1. (0 0 1) cubic NbC surface, 17.7 Å thick: DFT (PBE) (remark: doubtful: it includes the strain energy of another functional's geometry) surface energy 1.34 J/m² [experiment: NbC (Fm-3m): mean surface energy 2.35 J/m²]
2. (11-20) AlCu surface in P-6m2, 5.6 Å thick: DFT (PBE) theoretical band gap 0.00 eV [experiment: bulk AlCu (body-centered orthorhombic): band gap 0 eV (metallic, no gap)]
3. NaGeSiN3 in Cm: DFT (PBE) elastic Debye temperature 716.5 K
4. Hf2Se3S, nanosheet: TPSS electron affinity 5.07 eV